Calculated properties

HfZr3O8 [C222] by PET-MAD-S 1.6 (machine-learned potential) => bulk elastic modulus 176 GPa
LaRu2RhB2 [Cmmm] by PET-OMat-S (machine-learned potential) => bulk elastic modulus 200 GPa
Zr3C2 [P-3m1] by vdW-DF3-opt2 => bulk elastic modulus 148 GPa
AgMn2GaTe4 [I-42m] by SevenNet-l3i5 (machine-learned potential) => bulk elastic modulus 41 GPa
LiMg3Zn6Al2 [R3m] by PBEsol => bulk elastic modulus 67 GPa
InAl4As3Bi2 [Imm2] by r2SCAN => bulk elastic modulus 58 GPa
Hf3Zn [P4/mmm] by PBEsol => bulk elastic modulus 116 GPa
NiAuAgIn2 [P3m1] by MACE-MPA-0 (machine-learned potential) => bulk elastic modulus 76 GPa
TiAgAl [P6_3/mmc] by PBEsol => bulk elastic modulus 122 GPa
VMoPt4 [Pmmm] by PET-MAD-S 1.6 (machine-learned potential) => bulk elastic modulus 231 GPa
CsCuCdSe2 [Cmme] by PET-OMat-S (machine-learned potential) => bulk elastic modulus 16 GPa
CuSnBi [F-43m] by PET-OMat-S (machine-learned potential) => bulk elastic modulus 56 GPa